DFT results

When Sr₃Ni₂O₆ (space group I4/mmm, No. 139) is calculated with r2SCAN meta-GGA, the maximum local moment m_max is 0.84 μ_B, the spontaneous magnetization is 0.00 T, the absolute value of the spin polarization at E_F is 0.00 % and the magnetic energy difference ΔE = E_other − E_FM (lowest-energy other order) is -5 meV per magnetic atom. We ran r2SCAN meta-GGA on a Zr₄PtGa(3 1 0) slab (space group I422, No. 97) and found that its surface energy σ is 1.9 J/m2.